DFT results

transition-state theory on r²SCAN+rVV10 gives MoCl5 adsorbed on a full inhibitor layer of butanal (bound by butanal → C4H7O* + ½ H2; 5.6 per nm²), less one molecule per cell, on TiN(100) (clean surface) (simulation cell cross-section 1.78 nm²) (remark: not checked against measurements; its electronic state is in doubt; the adsorbed precursor is ionized, so this holds only at about one per cell; with estimated vibrations) an activation energy of non-dissociative desorption at 400 °C (Arrhenius) of 1.67 eV, a log10 of the pre-exponential for desorption of the adsorbed molecule without reaction, in s⁻¹, at 400 °C of 16.8, a 250 °C rate constant for desorption as the intact molecule, as log10(k/s⁻¹) of 0.7, a 400 °C rate constant for desorption as the intact molecule, as log10(k/s⁻¹) of 4.4 and a 550 °C rate constant for desorption as the intact molecule, as log10(k/s⁻¹) of 6.6.
transition-state theory on r²SCAN+rVV10 predicts that MoO2Cl2 adsorbed on a full inhibitor layer of bis(dimethylamino)dimethylsilane (bound by SiMe2(NMe2)2 + H* → SiC4H12N* + C2H7N; 2.1 per nm²), less one molecule per cell, on a-SiO2 slab with 4.1 surface OH per nm² (simulation cell cross-section 1.45 nm²) (remark: not checked against measurements; a better pose may have been missed; one patch of a glass that a learned potential made; the reference layer relaxed to a lower form; the slab has a lower form; with estimated vibrations) has an activation energy of non-dissociative desorption at 400 °C (Arrhenius) of 0.70 eV, a log10 of the pre-exponential for desorption of the adsorbed molecule without reaction, in s⁻¹, at 400 °C of 17.9, a 250 °C rate constant for desorption as the intact molecule, as log10(k/s⁻¹) of 11.1 and a 400 °C rate constant for desorption as the intact molecule, as log10(k/s⁻¹) of 12.7.
transition-state theory on rev-vdW-DF2//r²SCAN+rVV10 predicts that 3-hexyne adsorbed on a-HfO2 slab with 6.7 surface OH per nm² (simulation cell cross-section 1.19 nm²) (remark: not checked against measurements; one patch of a glass that a learned potential made) has an activation energy of non-dissociative desorption at 250 °C (Arrhenius) of 0.67 eV, a 150 °C rate constant for desorption as the intact molecule, as log10(k/s⁻¹) of 9.0, a 250 °C rate constant for desorption as the intact molecule, as log10(k/s⁻¹) of 10.6, a 350 °C rate constant for desorption as the intact molecule, as log10(k/s⁻¹) of 11.6 and a 450 °C rate constant for desorption as the intact molecule, as log10(k/s⁻¹) of 12.3.
transition-state theory on HSE06-D3(BJ)//r²SCAN+rVV10 predicts that H2O adsorbed on a full inhibitor layer of (dimethylamino)trimethylsilane (bound by SiMe3(NMe2) + H* → SiC3H9* + C2H7N; 3.4 per nm²) on a-TiO2 slab with 4.1 surface OH per nm² (simulation cell cross-section 1.46 nm²) (remark: r2SCAN+rVV10 missed its lab check on layers' densities and losses; one patch of a glass that a learned potential made) has an activation energy of non-dissociative desorption at 250 °C (Arrhenius) of 0.27 eV, a 150 °C rate constant for desorption as the intact molecule, as log10(k/s⁻¹) of 11.8, a 250 °C rate constant for desorption as the intact molecule, as log10(k/s⁻¹) of 12.4, a 350 °C rate constant for desorption as the intact molecule, as log10(k/s⁻¹) of 12.9 and a 450 °C rate constant for desorption as the intact molecule, as log10(k/s⁻¹) of 13.1.